rock-salt CaO, stress-free, space group Fm-3m by r²SCAN+rVV10 (remark: not checked against measurements) -> shortest pseudocubic lattice constant 4.777 Å, middle pseudocubic lattice constant 4.777 Å, longest pseudocubic lattice constant 4.777 Å, V/f.u. 27.25 Å^3, maximum atomic displacement from ideal positions 0.00 Å
rocksalt-structured SrO, stress-free, space group Fm-3m by r²SCAN+rVV10 (remark: not checked against measurements) -> shortest pseudocubic lattice constant 5.142 Å, middle pseudocubic lattice constant 5.142 Å, longest pseudocubic lattice constant 5.142 Å, V/f.u. 33.99 Å^3, maximum atomic displacement from ideal positions 0.00 Å